Simulation summary

Formula, Symmetry, System, Method, Remark, Result
"aqueous conversion of [Ca(C2H3O2)(OH)(H2O)4] (distorted capped octahedral, singlet, ligand bound by 2 carboxyl O) to [Ca(C2H3O2)(OH)(H2O)5] (capped trigonal prismatic, singlet, ligand bound by 1 carboxyl O)", -, "balanced by liquid water; ligand, in any protonation state: acetate", ωB97M-V/SMD//B3LYP-D4 with no outer waters, not checked against measurements, standard ΔG at 25 °C 7.4 kJ mol⁻¹
silicon-I, -, "V_{Si}–Bi_{Si}, charge -1, spin 1, about C3v symmetry, nucleus: Si with 3 Si at 2.34 to 2.36 Å, with the most spin, mean of 3 alike", r2SCAN on HSE06 geometries, the isotropic part lacks core polarization, ²⁹Si isotropic hyperfine coupling constant -168 MHz; ²⁹Si dipolar hyperfine coupling T (A∥ = a_iso + 2T) -17.8 MHz
Be/Si co-doped rocksalt AlN with 16.7% Be and 16.7% Si on the cation sites, -, "stress-free, Al32Be8Si8N48 SQS supercell, one configuration", HSE06 on r2SCAN+rVV10 geometries, this method missed its lab check, computed bandgap energy (counting any defect levels) 5.29 eV
bare Rh(111) substrate, -, "ordered monolayer of the amine C6H7N (R-NH2 → RNH2*, R = phenyl), packing density 4.6 molecules/nm², 2 per supercell", rev-vdW-DF2, not checked against measurements; not every molecule is bonded to the surface, "ΔE_rxn per molecule (vs uncoated surface + gas, negative if favourable) -1.10 eV; energy change per unit area on reaction of the gas with the uncoated surface (negative if energy is released) -5.1 eV/nm²"
the reaction CH3C(CH3)N* → CH3C(CH2)N* + H* on Al/Cu-terminated η2-CuAl(001) (axes b < c < a), -, -, harmonic transition-state theory on r2SCAN+rVV10//rev-vdW-DF2, the same calculation in rev-vdW-DF2 missed its lab check on barriers, "log10 of the rate constant of the forward reaction in s⁻¹ at 200 °C 0.3; log10 of the rate constant of the forward reaction in s⁻¹ at 300 °C 2.3; log10 of the rate constant of the forward reaction in s⁻¹ at 400 °C 3.7; log₁₀(k_−1/s⁻¹), reverse step, per site with θ = 1 for each reacting adsorbate, T = 300 °C 3.0"
reaction Ir(hfac)(CO)2* → Ir(CF3C(O)CC(CF3)O)(CO)2* + H* on Ir(111) precovered with 11.2 Al per nm², -, "1.61 nm² cell, hfac: hexafluoroacetylacetonate", rev-vdW-DF2, "this method missed its lab check on clean surfaces' barriers; the surface itself rearranges; the layer rearranges into a higher form than its reference, and a lower one may exist; the search may have missed a lower arrangement of the layer; only an estimate, as no saddle converged; further bonds break past the saddle", TS energy vs. gas-phase reactant -3.36 eV
amorphous In-Zn mixed oxide with a molar In-to-Zn ratio of 1:5, -, "Zn atom (neighbours O at 1.97, 2.01, 2.02 and 2.02 Å; nearest metal Zn at 2.93 Å; 2.94 Å from the defect) at interstitial H (charge +1; as a hydroxyl; nearest metals Zn at 2.3 Å, Zn at 2.4 Å, Zn at 2.5 Å, Zn at 2.5 Å and Zn at 2.8 Å)", LAK on r2SCAN geometries, such values missed their lab check; a learned potential made the glass, ⁶⁷Zn NQCC (C_Q) 12.0 MHz; asymmetry parameter η of the electric field gradient tensor 0.79
the first transition state in the aqueous oxidation of the Si-H bond of SiF3-H by H2SO5, -, "3 further explicit waters, etchant at 1 mol/L, its parts already together, multistep oxidation; at this point: Si-O forms and H transfer", ωB97M-V/SMD//B3LYP-D4, -, WBI(Si–H_leaving) 0.84; IAO charge on the central Si atom 1.79 e; partial charge on the leaving hydrogen from intrinsic atomic orbital analysis -0.22 e; Wiberg bond order (WBO) of the forming silicon–oxygen bond 0.35
adsorbate-free Co(0001), -, "surface Co atom (bonded to 9 Co, and to C of the adsorbate; 0.2 Å above the adsorbate-free surface's top heavy atom) beside intact adsorbed MgCp2, θ = 1.19 nm⁻²", r2SCAN ΔSCF on r2SCAN+rVV10 geometries, "its lab check passed, but had no case like this; partly dissociated, with a bond stretched by over 18%; its calibration, in a metal, may not carry over; at best metastable, as a reacted form is lower; about the mean of a spin-split line", "Co 2p3/2 binding energy (referenced to the Fermi level, calibrated to one measured line) 778.31 eV"
zinc blende gallium arsenide, "F-43m, no. 216", "V_{As}–B_{Ga}, total magnetic moment 0 μB for q = +1 and 1 μB for q = 0, metastable configuration at q = 0", HSE06, "such barriers missed their lab check, and real ones can be far lower", "Eb,n (classical, CC diagram, q = +1 before capture) 0.17 eV; Marcus barrier for electron capture in charge state +1 0.04 eV; nonradiative hole capture barrier in the Marcus approximation, charge state 0 before capture 1.08 eV"
the reaction Ti(CH3)Cl3* → Ti(CH2)Cl3* + H* on Al-terminated Al3Ti(110), -, -, optB88-vdW//rev-vdW-DF2, this method puts whole depositions too far uphill, "energy change of the surface reaction, each species adsorbed on its own 0.45 eV"
monoclinic hafnium oxide, "P21/c, no. 14", "La_{Hf}–C_{O}, charge +3, at a 3-fold site of O, C1 symmetry, local vibrational mode: the highest of 3, mainly a stretch of O-C", PBEsol at r2SCAN's lattice, "its lab check passed, but had no case like this", harmonic frequency 1301 cm-1
β-gallium oxide, "C2/m, no. 12", "V_{O}–S_{O}, charge +1, spin 1/2, on the O site with 3 Ga at a mean 1.91 Å and the O site with 3 Ga at a mean 1.91 Å, about C1 symmetry, nucleus: Ga with 5 O at 1.93 to 2.09 Å and 1 S at 2.37 Å, 4.5 Å from the atom with the most spin", PBEsol on HSE06 geometries, this charge is never the stable one; the isotropic part lacks core polarization, A_iso(⁶⁹Ga) 145 MHz; ⁶⁹Ga anisotropic hyperfine parameter b (A∥ = a + 2b) 3.84 MHz
silicon carbide, "F-43m, no. 216", "Si-site N at the 90° C-core Shockley partial, Burgers vector 1/6⟨112⟩, line along ⟨110⟩, glide plane (111), core structure: glide set, with the double-period reconstruction, one defect per 12.3 Å of line", HSE06 on r2SCAN geometries, the same calculation in r2SCAN missed its lab check in Si, "segregation energy to the dislocation with EF at VBM + 0.55 eV, sign chosen so that positive means attraction 3.16 eV; segregation energy to the dislocation with EF at VBM + 2.23 eV, sign chosen so that positive means attraction 3.73 eV"
wurtzite GaN, P63mc, "Cd on Ga's site next to a vacancy of N, charge +2, atom: N with 3 Ga at 1.89 to 1.93 Å and 1 Cd at 2.14 Å, 2.1 Å from the defect", PBEsol ΔSCF on r2SCAN geometries, such values missed their lab check, binding-energy shift of the N 1s photoemission peak from its position in the defect-free material 0.22 eV
cubic diamond (carbon), -, "Sc_{C}, net magnetization 0 μB (q = +1), 1 μB (q = 0)", HISS, "the spin is unsure; may be a broken-symmetry spin state; such barriers missed their lab check, and real ones can be far lower", "nonradiative hole capture barrier in the Marcus approximation, charge state 0 before capture 0.79 eV"